First-principles data

- MgRu2B2 in P4/mbm: HSE03 DOS near EF (about ±0.2 eV) 0.242 states/eV per atom
- Bi2Te3-type diindium tritelluride, uniaxial [11-20] strain of +3%: DFT-LDA (remark: doubtful: the result may owe much to the strain of another method's geometry) DOS near EF (about ±0.2 eV) 0.322 states/eV per atom
- Ta-Pt compound TaPt2 in Immm, #71, sheared by +3.6% between the [100] and [010] axes: r2SCAN meta-GGA DOS near EF (about ±0.2 eV) 0.499 states/eV per atom, mean magnitude of the group velocity on the Fermi surface 6.321 10⁵ m/s, strain energy Es 9.862 meV atom⁻¹, shear stress 5.567 GPa
- Sc-Ni-Cu compound Sc3NiCu2 in Cmmm, #65, biaxial ε∥ = -3%, (001) plane: AM05 DOS near EF (about ±0.2 eV) 0.695 states/eV per atom
- Ti-Pd-Pt compound TiPdPt in P6_3/mmc, #194: OFR2 DOS near EF (about ±0.2 eV) 0.750 states/eV per atom
- Ba-Sr-Mg compound BaSr2Mg in Fm-3m, #225: vdW-DF3-opt2 (remark: doubtful) DOS near EF (about ±0.2 eV) 0.992 states/eV per atom, mean magnitude of the group velocity on the Fermi surface 3.000 10⁵ m/s
- Ru-Ni-Cu compound RuNi2Cu in P-6m2, #187, biaxial ε∥ = +0.5%, (11-20) plane: HSE03 DOS near EF (about ±0.2 eV) 0.687 states/eV per atom, mean magnitude of the group velocity on the Fermi surface 4.853 10⁵ m/s, strain energy Es 0.654 meV atom⁻¹, mean in-plane stress (negative in compression) 1.718 GPa
- BaAlAgGe2 in I-4m2: r2SCAN meta-GGA DOS near EF (about ±0.2 eV) 0.274 states/eV per atom, direction-averaged ωp 2.806 eV, free-carrier plasma energy in the ab plane 2.843 eV, c-axis Drude plasma frequency 2.730 eV, bulk resistivity × MFP, directional mean 35.78 10⁻¹⁶ Ω m², ρ0λ within the basal plane 34.85 10⁻¹⁶ Ω m²
- Co-Ni compound Co5Ni in P4/mmm, #123: r²SCAN+SOC DOS near EF (about ±0.2 eV) 0.762 states/eV per atom, largest local magnetic moment (spin contribution) 1.944 Bohr magnetons, largest single-atom μ_orb (magnitude) 0.074 Bohr magnetons
- TaPtRhZn in I-4m2: LDA (VWN) DOS near EF (about ±0.2 eV) 0.374 states/eV per atom, mean magnitude of the group velocity on the Fermi surface 3.068 10⁵ m/s
- ordered Sn0.4Ge0.2Si0.4 in R-3m, #166, biaxial ε∥ = -1.6%, (0001) plane: GGA-PBEsol DOS near EF (about ±0.2 eV) 0.165 states/eV per atom, strain energy Es 5.134 meV atom⁻¹, mean in-plane stress (negative in compression) -2.088 GPa
- Pt3Ge2 in P-3m1, on the lattice of Rh3Ge2: GGA-PBEsol DOS near EF (about ±0.2 eV) 0.639 states/eV per atom, direction-averaged ωp 5.733 eV, free-carrier plasma energy in the ab plane 5.691 eV, c-axis Drude plasma frequency 5.815 eV, bulk resistivity × MFP, directional mean 8.763 10⁻¹⁶ Ω m², ρ0λ within the basal plane 8.815 10⁻¹⁶ Ω m²
- Hf-Pd compound HfPd2 in Immm, #71, using the TaPd2 cell parameters: GGA-PBEsol DOS near EF (about ±0.2 eV) 0.547 states/eV per atom, mean magnitude of the group velocity on the Fermi surface 4.821 10⁵ m/s, direction-averaged ωp 4.951 eV, bulk resistivity × MFP, directional mean 11.11 10⁻¹⁶ Ω m²
- ordered Si0.5Ge0.375Sn0.125 in R3m, #160: DFT-LDA DOS near EF (about ±0.2 eV) 0.112 states/eV per atom
- Hf2CSn MAX phase, sheared by +6.75% between the [1-100] and [0001] axes: WC DOS near EF (about ±0.2 eV) 0.387 states/eV per atom
- Au-Li compound Au4Li in I4/mmm, #139: DFT-LDA DOS near EF (about ±0.2 eV) 0.283 states/eV per atom
- lanthanum nickel phosphide LaNi2P2 in I4/mmm, #139, at 7.5 gigapascals: MS0 (remark: doubtful: the cell isn't fully relaxed) DOS near EF (about ±0.2 eV) 0.345 states/eV per atom
- yttrium gallium selenide Y3GaSe2 in Immm, #71, biaxial ε∥ = -2%, (001) plane: GGA-PBEsol DOS near EF (about ±0.2 eV) 0.220 states/eV per atom, strain energy Es 8.778 meV atom⁻¹, mean in-plane stress (negative in compression) -3.061 GPa
- TiRh5 in Cmmm, at 15 GPa: r2SCAN meta-GGA DOS near EF (about ±0.2 eV) 0.955 states/eV per atom
- titanium molybdenum selenide TiMo2Se6 in P3m1, #156, biaxial ε∥ = -1%, (0001) plane: DFT-LDA DOS near EF (about ±0.2 eV) 0.169 states/eV per atom, strain energy Es 2.568 meV atom⁻¹, mean in-plane stress (negative in compression) -2.074 GPa
- antiperovskite Lu3AlC in Pm-3m, #221: GGA-PBEsol DOS near EF (about ±0.2 eV) 0.202 states/eV per atom
- D03-ordered triiron aluminide: GGA-PBEsol DOS near EF (about ±0.2 eV) 0.895 states/eV per atom, mean magnitude of the group velocity on the Fermi surface 2.378 10⁵ m/s, spin polarization P close to the Fermi level -31.61 %, largest local magnetic moment (spin contribution) 2.351 Bohr magnetons; vs expt.: ordered moment 1.46 μB (D03, for Fe, Fe1 site)
- tantalum gallium antimonide Ta6GaSb in Pm-3, #200: HISS DOS near EF (about ±0.2 eV) 0.750 states/eV per atom
- Sr-Au-Zn compound SrAuZn3 in I4mm, #107: r2SCAN meta-GGA DOS near EF (about ±0.2 eV) 0.489 states/eV per atom, direction-averaged ωp 5.858 eV, free-carrier plasma energy in the ab plane 6.342 eV, c-axis Drude plasma frequency 4.745 eV, bulk resistivity × MFP, directional mean 11.29 10⁻¹⁶ Ω m², ρ0λ within the basal plane 9.355 10⁻¹⁶ Ω m²